As in place of one Ti atom 3.8 Å below the Si/Ti-terminated Ti5Si3(0001) surface by rev-vdW-DF2 → height of As above the clean surface's top atoms -3.81 Å, displacement of As from the lattice site 0.05 Å, distance from As to the nearest Ti 2.47 Å, distance from As to the nearest Si 2.67 Å, Bader charge of As -0.63 e, largest displacement of a host atom 0.14 Å